First-principles data

Crystal & Method & Remark & Acidity constant pK_a at 25 °C \\
\hline
the aqueous equilibrium [Ru(OH)2(H2O)4]⁺ ⇌ [Ru(OH)3(H2O)3] + H⁺ & r2SCAN-D4/SMD//B3LYP-D4 with no outer waters and a literature proton hydration energy & the same calculation in ωB97M-V/SMD missed its lab check; the method's mean absolute error on like measurements is 4.0 log units & 7.6 \\